Simulation summary

We ran HSE06 on K4CdBi2 (R-3m) and found that its calculated least direct gap is 0.95 eV.
When Cd3C2O5(CO3)2 (C2) is calculated with HSE06, the calculated least direct gap is 4.93 eV.
We ran HSE06 on Li3BF2 (P-6m2) and found that its calculated least direct gap is 0.41 eV.
When LiCuO2 (C2/m) is calculated with HSE06, the calculated least direct gap is 2.77 eV.
We ran HSE06 on NaSbBr6 (R-3) and found that its calculated least direct gap is 2.03 eV.
We ran HSE06 on NbSeCl (P63mc) and found that its calculated least direct gap is 1.95 eV.
We ran r²SCANh on ilmenite-type TiSnO3 (R-3) and found that its calculated least direct gap is 2.54 eV, its density is 4.43 g/cm³ and its energy above competing phases is 19 meV/atom.
When ZnBe5N4 (P3m1) is calculated with HSE06, the calculated least direct gap is 4.32 eV.